Simulation summary

We ran r2SCAN+U on the (111) surface plane of potassium hexafluoromolybdate(III) [#225] (remark: perhaps lowered by a distortion) and found that its surface energy γ is 0.31 J/m².
When Bi₄O₄Se₃ [#8] is calculated with HSE06, the theoretical energy gap is 1.26 eV.